DFT results

compound; system; theory; remark; result
CHC(CF3)O* dissociation into CF3CO* and CH* on Ir(211); -; rev-vdW-DF2; this method missed its lab check; energy barrier for the surface reaction from the adsorbed initial state 0.89 eV
the reaction CHCHCCH* → C2H2* + CHC* on Mo(110); -; RPBE//rev-vdW-DF2; -; energy barrier for the surface reaction from the adsorbed initial state 0.46 eV
the reaction SiH2N(C(CH3)(NCH3))(CH3)* → Me-amd* + SiH2* on Ru(10-15); Me-amd: N,N'-dimethylacetamidinate; RPBE//rev-vdW-DF2; "further bonds break past the saddle; the top lies below the separated reactants or products"; energy barrier for the surface reaction from the adsorbed initial state -0.03 eV
the reaction Al(Me-amd)(C2H5)* → Al(C2H5)* + Me-amd* on Al/Co-terminated CoAl(110); Me-amd: N,N'-dimethylacetamidinate; RPBE//rev-vdW-DF2; -; energy barrier for the surface reaction from the adsorbed initial state 0.28 eV
SiH2I(ads) → SiH2(ads) + I(ads) on Si-terminated PtSi(011) (axes b < a < c); -; optB88-vdW//rev-vdW-DF2; the same calculation in rev-vdW-DF2 missed its lab check; energy barrier for the surface reaction from the adsorbed initial state 0.27 eV
elementary step SiI2* → SiI* + I* on the Ru/Si-terminated (110) surface of RuSi in the CsCl structure type; -; RPBE//rev-vdW-DF2; the top lies below the separated reactants or products; "energy barrier for the surface reaction from the adsorbed initial state -0.29 eV; apparent activation barrier, referenced to the gas-phase reactant -1.74 eV"
the reaction Ti(CH3CH(CH3)O)(CH3C(CH3)O)* → Ti(CH3CH(CH3)O)* + CH3C(CH3)O* on Si-terminated C54-TiSi2(111); -; RPBE//rev-vdW-DF2; the barrier may be too low, as DFT didn't follow the whole path; energy barrier for the surface reaction from the adsorbed initial state 0.79 eV
reaction AlH(Me-amd)* → Al(Me-amd)* + H* on Rh(111); Me-amd: N,N'-dimethylacetamidinate; r2SCAN+rVV10//rev-vdW-DF2; "the same calculation in rev-vdW-DF2 missed its lab check; the slab's lower magnetic state isn't used"; energy barrier for the surface reaction from the adsorbed initial state 0.07 eV
the reaction CH2C(CH)OH* → CH2C(CH)O* + H* on Cu(111); -; r2SCAN+rVV10//rev-vdW-DF2; the same calculation in rev-vdW-DF2 missed its lab check; energy barrier for the surface reaction from the adsorbed initial state 1.31 eV
SiBr2N(CH3)2* dissociation to N(CH3)2* + SiBr2* on NbSi2(10-12)-Si; -; RPBE//rev-vdW-DF2; -; energy barrier for the surface reaction from the adsorbed initial state 0.44 eV
the reaction CH3N(CH2)CH2CH2N(CH3)CH3* → CH3N(CH3)CH2CH2NCH3* + CH2* on Si-terminated CoSi2(111); -; rev-vdW-DF2; this method missed its lab check; energy barrier for the surface reaction from the adsorbed initial state 0.57 eV
elementary step CH3CHCHC* → CH3CCHC* + H* at the Al/Ir-terminated (110) surface of IrAl; -; RPBE//rev-vdW-DF2; -; energy barrier for the surface reaction from the adsorbed initial state 0.98 eV
surface reaction CH3CH2CH(a) → CH3CH2C(a) + H(a) on the Si termination of TiSi(210) (unit cell axes b < c < a); -; rev-vdW-DF2; this method missed its lab check; energy barrier for the surface reaction from the adsorbed initial state 0.92 eV
reaction Al(CH3CH(CH2)CH3)(EtCp)* → Al(CH3CH(CH2)CH3)* + (EtCp)* on Al-terminated RuAl(100); -; optB88-vdW//rev-vdW-DF2; the same calculation in rev-vdW-DF2 missed its lab check; energy barrier for the surface reaction from the adsorbed initial state 0.83 eV
dissociation of Al(C2H5)3* into Al(C2H5)2* and C2H5* on the Al/Sc-terminated Al3Sc(111) surface precovered with 10.3 Sc atoms per nm²; slab cell with a surface area of 1.16 nm²; rev-vdW-DF2; "this method missed its lab check on clean surfaces' barriers; the surface itself rearranges; the saddle has no imaginary mode on a rigid slab; the program warned about an electronic state"; energy barrier for the surface reaction from the adsorbed initial state 0.65 eV
the reaction MoO(NH)Cl3* → MoONCl3* + H* on Mo/N-terminated β-Mo2N(001); -; r2SCAN+rVV10//rev-vdW-DF2; "the same calculation in rev-vdW-DF2 missed its lab check; a much lower path may exist"; energy barrier for the surface reaction from the adsorbed initial state 1.96 eV
surface decomposition of SiCl2I2* to SiClI2* + Cl* on the Si termination of NiSi2(111); -; rev-vdW-DF2; "this method missed its lab check; a lower path, on which other bonds change too, may exist"; "energy barrier for the surface reaction from the adsorbed initial state 0.79 eV; apparent activation barrier, referenced to the gas-phase reactant 0.19 eV"
reaction Al(CH3)(Cp)* → Al(Cp)* + CH3* on Al-terminated Al3Ti(110); -; r2SCAN+rVV10//rev-vdW-DF2; the same calculation in rev-vdW-DF2 missed its lab check; energy barrier for the surface reaction from the adsorbed initial state 0.12 eV
Al(C2H5)2F(ads) → Al(C2H5)F(ads) + C2H5(ads) on mixed-terminated (Al/Ni) NiAl(110); -; r2SCAN+rVV10//rev-vdW-DF2; the same calculation in rev-vdW-DF2 missed its lab check; "energy barrier for the surface reaction from the adsorbed initial state 0.21 eV; apparent activation barrier, referenced to the gas-phase reactant -1.46 eV"
dissociation of adsorbed SiFI into SiF* and I* on Si-terminated t-MoSi2(112) (tetragonal); -; optB88-vdW//rev-vdW-DF2; the same calculation in rev-vdW-DF2 missed its lab check; energy barrier for the surface reaction from the adsorbed initial state 0.08 eV
surface decomposition of HCHO* to CH2* + O* on the Si termination of TaSi2(10-12); -; RPBE//rev-vdW-DF2; the surface itself rearranges; "energy barrier for the surface reaction from the adsorbed initial state 0.80 eV; apparent activation barrier, referenced to the gas-phase reactant -0.33 eV"
dissociation of adsorbed RhH(PF3)2 into adsorbed Rh(PF3)2 and an adsorbed H atom on Si-terminated MnP-type RhSi(011) (axes b < a < c); -; r2SCAN+rVV10//rev-vdW-DF2; the same calculation in rev-vdW-DF2 missed its lab check; energy barrier for the surface reaction from the adsorbed initial state 0.47 eV
dissociation of adsorbed CH2NH2 into CH2NH* and H* on Si-terminated t-WSi2(112) (tetragonal); -; optB88-vdW//rev-vdW-DF2; the same calculation in rev-vdW-DF2 missed its lab check; energy barrier for the surface reaction from the adsorbed initial state 1.03 eV
formation of Al(CH3CH(CH2)CH3)F* and F* from Al(CH3CH(CH2)CH3)F2* on the Al3Ta(110) surface terminated by aluminum; -; r2SCAN+rVV10//rev-vdW-DF2; the same calculation in rev-vdW-DF2 missed its lab check; "energy barrier for the surface reaction from the adsorbed initial state 0.87 eV; apparent activation barrier, referenced to the gas-phase reactant -1.67 eV"